Simulation summary

gas-phase reaction Ti(C5Me5)(OiPr)3 → Ti(C5Me5)H(OiPr)2 + Me2CO by ωB97M-V//PBE0-D3(BJ) (remark: not checked against measurements) -> activation enthalpy at 298 K (one step) 208.1 kJ/mol, Gibbs energy of activation at 298 K and 1 bar (one step) 213 kJ/mol, Gibbs energy of activation at 500 K and 1 bar (one step) 213 kJ/mol, Gibbs energy of activation at 700 K and 1 bar (one step) 213 kJ/mol
gas-phase reaction Pb(NMe2)2 → PbH(NMe2) + MeN=CH2 by CCSD(T)//PBE0-D3(BJ) (remark: not checked against measurements) -> activation enthalpy at 298 K (one step) 126.8 kJ/mol